DFT results

At the r2SCAN+rVV10 level, RbPuVS4 [P21/m] shows a saturation magnetization of 0.39 T.

According to r²SCAN, BaRhZn [P-6m2] has a shortest Rh–Zn bond length of 2.50 Å and a shortest Ba–Zn bond length of 3.43 Å.

At the r2SCAN+rVV10 level, Ca2PbI6 [R-3m] shows a ratio of bulk modulus to shear modulus of 1.88, a P-wave velocity V_P of 2.25 km/s, a v_t of 1.26 km/s, an average acoustic velocity of 1.40 km/s, a Debye temperature θ_D of 121 K and a minimal lattice thermal conductivity (k_min) of 0.22 W/(m K).

At the r²SCAN level, Cm2RuH6 [Fm-3m] shows a net magnetic moment of 14.97 μB per formula unit, a saturation magnetization of 1.83 T and a spin polarization at the Fermi level of 10 %.